Computed values

At the r2SCAN+rVV10 level, sodium hexachlorotitanate (Na₂TiCl₆) [P3̄1m] shows a hole effective mass in the heaviest direction of 8.79 mₑ, an energy separation to the next band at the valence band maximum of 0.21 eV, a smallest splitting between the lowest and next conduction bands near the conduction band minimum of 0.02 eV and a closest approach in energy of the top valence band to the next lower band around the VBM of 0.02 eV.